PBEsol predicts that antifluorite Mg2Ge (space group Fm-3m) has a cell volume per atom of 21.5 Å³ per atom.